Calculated properties

Sc3C2 in #164 by sX-LDA => DOS within ~0.4 eV of E_F 0.339 states/eV per atom
Nb2Mo2WAl in #8 by DFT (LDA) => DOS within ~0.4 eV of E_F 0.839 states/eV per atom
dicobalt boride (Co2B) in #140, vanadium-for-Co substitution, site fraction 1/16 by SOGGA11 => DOS within ~0.4 eV of E_F 1.114 states/eV per atom, spin polarization P close to the Fermi level -31.43 %, total magnetic moment per cell 9.992 μB, largest on-site spin moment 1.147 μB
HfNiGa in #189, Zn-for-Ga substitution, site fraction 1/9 by r²SCAN+SOC => DOS within ~0.4 eV of E_F 0.386 states/eV per atom
Ca2Pd4AgSb3 in #115, neutral Pd on the Sb site (4-fold site), calculated in a cell of 30 atoms by DFT-r2SCAN => DOS within ~0.4 eV of E_F 0.457 states/eV per atom
NiCu3Al2 in #156, Si-for-Al substitution (site 3 of 4), Si doping level: 25% by DFT-PBEsol (remark: doubtful: the cells may be in different spin or electronic states, so their differences needn't come from the stated change) => DOS within ~0.4 eV of E_F 0.531 states/eV per atom, total magnetic moment per cell 0.300 μB
IrIn6 in P4/mmm, Cd substituting for In (site 1 of 3), 1 in 24 by DFT-PBEsol => DOS within ~0.4 eV of E_F 0.437 states/eV per atom
Sr3AuSn3 in P-1, neutral Au-on-Sn antisite (next to 2 Sn), 28-atom cell by r²SCAN+D3(BJ)-ATM+SOC => DOS within ~0.4 eV of E_F 0.384 states/eV per atom
Si5CGe4 in #1, As-for-Ge substitution (site 4 of 4), site fraction 1/12 by rMS-RPBEl => DOS within ~0.4 eV of E_F 0.098 states/eV per atom
Ru11Rh3 in #156, Cu-for-Rh substitution (site 2 of 3), Cu doping level: 11.1% by r²SCAN+SOC (remark: doubtful: the differences between the cells may be largely numerical noise or rounding) => DOS within ~0.4 eV of E_F 0.921 states/eV per atom
Zr2AgSe4 in #141, Au-for-Ag substitution, site fraction 1/4 by DFT-r2SCAN => DOS within ~0.4 eV of E_F 0.434 states/eV per atom
Sc4ZrCu in #123, neutral Sc on the Cu site, calculated in a cell of 24 atoms by DFT-HSE06 => DOS within ~0.4 eV of E_F 1.002 states/eV per atom